Simulation summary

2×1 reconstructed Si0.5Ge0.5(100) surface, each dimer atom bearing one H, with Cl substituted for H at a density of 4.9 per square nanometre, recoil ejection of GeCl from the surface, kick along the outward normal to the group GeCl as a whole, which has 2 Ge-Si and 1 Ge-Ge bonds to the surface and whose Ge lies 2.10 Å below the highest atom, 1.22 nm² cell at 0 K / HSE06 on r²SCAN geometries (remark: not checked against measurements) / rigid separation energy of neutral GeCl from the surface (no atoms relaxed): 5.27 eV
fluorinated monoclinic HfO2(-111), with 18.3 F per nm², then modified (O replaced by 2 F: 2.3 per nm²), recoil ejection of HfF from the surface, kick along the outward normal to the group HfF as a whole, which has 4 Hf-F and 1 Hf-O bonds to the surface and whose Hf lies 2.01 Å below the highest atom, 1.31 nm² cell at 0 K / DFT-r2SCAN (remark: not checked against measurements) / rigid separation energy of neutral HfF from the surface (no atoms relaxed): 20.79 eV
clean Al(111) surface after addition of 21.8 F/nm², recoil ejection of AlF from the surface, outward kick normal to the surface on all of AlF including shared ligands, 3 Al-Al, 5 Al-F, 1 F-Al bonds to the surface, Al 1.01 Å below the highest atom, A = 0.83 nm², T = 0 K / RPBE on r²SCAN geometries (remark: the same calculation in r2SCAN missed its lab check on differences between elements' cohesive energies) / rigid separation energy of neutral AlF from the surface (no atoms relaxed): 8.59 eV
α-quartz SiO2(0001) with 9.7 geminal silanols per nm², then modified (OH replaced by Cl: 9.7 per nm²), recoil ejection of SiCl3 from the surface, kick along the outward normal to the group SiCl3 as a whole, which has 1 Si-O bond to the surface and whose Si lies 1.94 Å below the highest atom, 1.44 nm² cell at 0 K / HSE06 on r²SCAN geometries (remark: not checked against measurements) / rigid separation energy of neutral SiCl3 from the surface (no atoms relaxed): 5.01 eV
hydroxylated wurtzite ZnO(0001), with 5.6 bridging OH per nm², recoil ejection of Zn from the surface, outward normal impulse on the zinc atom, bound to the surface via 4 oxygen neighbors and recessed 2.37 Å from the highest atom, 1.08 nm² simulation cell at 0 K / DFT-r2SCAN (remark: not checked against measurements) / unrelaxed binding energy of Zn (cost of removal as a neutral atom, all atoms fixed): 7.73 eV
chlorinated α-Al2O3(0001), with 5.1 terminal Cl and 5.1 bridging OH per nm², recoil ejection of Cl from the surface, T = 0 K, cell area A = 1.37 nm², outward recoil ⊥ surface, outermost Cl bound to 1 surface Al / DFT-r2SCAN (remark: not checked against measurements) / unrelaxed binding energy of Cl (cost of removal as a neutral atom, all atoms fixed): 5.39 eV
initially bare Cu(111), then modified (added O: 4.6 per nm²), recoil ejection of Cu from the surface, kick along the outward normal to the Cu atom, which has 9 Cu-Cu and 1 Cu-O bonds to the surface and lies 1.10 Å below the highest atom, 0.66 nm² cell at 0 K / PBEsol on r²SCAN geometries (remark: the same calculation in r2SCAN missed its lab check on differences between elements' cohesive energies) / unrelaxed binding energy of Cu (cost of removal as a neutral atom, all atoms fixed): 5.41 eV
bare β-Si3N4(10-10), recoil ejection of Si from the surface, outward normal impulse on the silicon atom, bound to the surface via 4 nitrogen neighbors and recessed 0.55 Å from the highest atom, 1.32 nm² simulation cell at 0 K / DFT-r2SCAN (remark: not checked against measurements) / unrelaxed binding energy of Si (cost of removal as a neutral atom, all atoms fixed): 13.46 eV
clean Mo(110) surface after addition of 14.3 H/nm², recoil ejection of MoH from the surface, outward kick normal to the surface on all of MoH including shared ligands, 10 Mo-Mo, 2 Mo-H, 2 H-Mo bonds to the surface, Mo 1.08 Å below the highest atom, A = 0.84 nm², T = 0 K / DFT-r2SCAN (remark: this method missed its lab check on differences between elements' cohesive energies) / rigid separation energy of neutral MoH from the surface (no atoms relaxed): 8.50 eV
HCl-modified H-Si(110) (originally one H on each top Si, 1.6 HCl/nm² added), recoil ejection of H from the surface, H atom 1.12 Å below the topmost atom, with 1 H-Si bond to the surface, recoil along the outward surface normal, 1.25 nm² cell, 0 K / RPBE on r²SCAN geometries (remark: the same calculation in r2SCAN missed its lab check on differences between elements' cohesive energies) / unrelaxed binding energy of H (cost of removal as a neutral atom, all atoms fixed): 3.48 eV
clean Ru(10-10) surface after addition of 6.5 O/nm², recoil ejection of O from the surface, O recoil perpendicular to and away from the surface, outermost site, 3 O–Ru surface bonds, cell area 0.92 nm², 0 K / r²SCAN+rVV10 on r²SCAN geometries (remark: the same calculation in r2SCAN missed its lab check on differences between elements' cohesive energies) / unrelaxed binding energy of O (cost of removal as a neutral atom, all atoms fixed): 5.62 eV
Ge(100)-(2×1), with one Cl on each dimer atom, recoil ejection of GeCl from the surface, kick 50° from the outward normal at a random open azimuth to the group GeCl as a whole, which has 3 Ge-Ge bonds to the surface and whose Ge lies 2.03 Å below the highest atom, 1.28 nm² cell at 0 K / HSE06 on r²SCAN geometries (remark: the same calculation in r2SCAN missed its lab check on differences between elements' cohesive energies) / rigid separation energy of neutral GeCl from the surface (no atoms relaxed): 4.87 eV